First-principles data

CoO2, sheet, two layers, parallel, O over a deeper O
functional: rev-vdW-DF2
WF: 7.93 eV

CoTe2, sheet
functional: SevenNet-l3i5 (machine-learned potential)
remark: doubtful: it includes the strain energy of another functional's geometry
E_form: -0.17 eV atom⁻¹

WSe2, sheet, two layers, turned 180°, Se over a hollow
functional: rev-vdW-DF2
valence band maximum below the vacuum level: 5.30 eV

CuI, sheet, two layers, turned 180°, I over a hollow
functional: PBEsol+D3(BJ)+SOC
valence band maximum below the vacuum level: 4.40 eV